First-principles data

According to DD-r2SCAN, a N interstitial in diamond cubic Si (overall spin moment 0 μB when the defect charge is +1, 1 μB when it is 0) (remark: such values missed their lab check) has a 0 K emission peak width (FWHM) for capture of a VBM hole by the 0 charge state of 0.13 eV.
At the DFT-r2SCAN level, a substitutional Nb impurity at the Hf site next to an O monovacancy in monoclinic HfO2 (P21/c, no. 14) (oxygen site having 4 hafnium neighbours, mean distance 2.20 Å, excess of spin-up over spin-down worth 0 μB at charge +1 and 1 μB at charge 0) (remark: such values missed their lab check) shows an emission linewidth at 0 K for electron capture by the +1 charge state of 0.47 eV.
According to DD-r2SCAN, Ag on Ge's site in diamond-cubic Ge (Fd-3m) (net spin 2 μB at charge -1 and 1 μB at charge -2) (remark: the spin is unsure; such values missed their lab check) has an emission linewidth at 0 K for electron capture by the -1 charge state of 0.08 eV and a 0 K emission peak width (FWHM) for capture of a VBM hole by the -2 charge state of 0.05 eV.
At the DFT-HSE06 level, Tc on Ga's site in beta-Ga2O3 (C2/m) (on the Ga site with 6 O neighbours at a mean 2.00 Å, net spin 2 μB at charge +2 and 3 μB at charge +1) (remark: such values missed their lab check) shows an emission linewidth at 0 K for electron capture by the +2 charge state of 0.56 eV.
According to DFT-r2SCAN, a substitutional S impurity at the C site in 4H-CSi (C_h site, net magnetic moment 1 μB when the charge is +1 and 0 μB when it is 0) (remark: such values missed their lab check) has a 0 K emission peak width (FWHM) for capture of a VBM hole by the 0 charge state of 0.47 eV.
At the DD-r2SCAN level, a substitutional P impurity at the Si site in β-N4Si3 (overall spin moment 0 μB when the defect charge is +1, 1 μB when it is 0) (remark: one charge is never the lowest (negative U); such values missed their lab check) shows a 0 K emission peak width (FWHM) for capture of a VBM hole by the 0 charge state of 0.90 eV.
At the DD-r2SCAN level, antisite N on the Ga sublattice in wurtzite GaN (overall spin moment 1 μB when the defect charge is +1, 0 μB when it is 0) (remark: such values missed their lab check) shows an emission linewidth at 0 K for electron capture by the +1 charge state of 0.38 eV and a 0 K emission peak width (FWHM) for capture of a VBM hole by the 0 charge state of 0.38 eV.
According to DFT-HSE06, a substitutional Co impurity at the Zr site in monoclinic O2Zr (P21/c, no. 14) (overall spin moment 4 μB when the defect charge is -1, 3 μB when it is -2) (remark: the host also self-traps holes; such values missed their lab check) has a 0 K emission peak width (FWHM) for capture of a VBM hole by the -2 charge state of 0.51 eV.
According to DD-r2SCAN, a substitutional Mn impurity at the Si site in zinc-blende GeSi (F-43m, no. 216) (atomically ordered alloy, net magnetization 3 μB/cell (q = 0), 4 μB/cell (q = -1)) (remark: may be a broken-symmetry spin state; such values missed their lab check) has an emission linewidth at 0 K for electron capture by the 0 charge state of 0.08 eV and a 0 K emission peak width (FWHM) for capture of a VBM hole by the -1 charge state of 0.06 eV.
At the DFT-HSE06 level, a H interstitial next to interstitial O in alpha-quartz O2Si (spin-polarized, total moment 1 μB at charge state 0 and 0 μB at charge state -1, not the lowest-energy structure but a metastable one at charge state -1) (remark: such values missed their lab check) shows an emission linewidth at 0 K for electron capture by the 0 charge state of 0.81 eV and a 0 K emission peak width (FWHM) for capture of a VBM hole by the -1 charge state of 0.65 eV.
According to DD-r2SCAN, an Ir interstitial in alpha-Al2O3 (spin-polarized, total moment 0 μB at charge state +3 and 1 μB at charge state +2, not the lowest-energy structure but a metastable one at charge state +3) (remark: the same atoms are lower as another defect; such values missed their lab check) has a 0 K emission peak width (FWHM) for capture of a VBM hole by the +2 charge state of 0.86 eV.
According to DFT-HSE06, a substitutional Ir impurity at the Ga site in GaInO4Zn (P2/m, no. 10) (ordered cation arrangement, net magnetization 1 μB (q = +1), 2 μB (q = 0)) (remark: such values missed their lab check) has a 0 K emission peak width (FWHM) for capture of a VBM hole by the 0 charge state of 0.52 eV.
According to DFT-HSE06, Be on Al's site next to a vacancy of Al in wurtzite AlN (P63mc) (net spin 0 μB at charge 0 and 1 μB at charge -1) (remark: the spin is unsure; may be a broken-symmetry spin state; such values missed their lab check) has an emission linewidth at 0 K for electron capture by the 0 charge state of 0.42 eV and a 0 K emission peak width (FWHM) for capture of a VBM hole by the -1 charge state of 0.53 eV.